According to optB88-vdW, a sheet of PVC2 has a theoretical electronic band gap of 0.30 eV.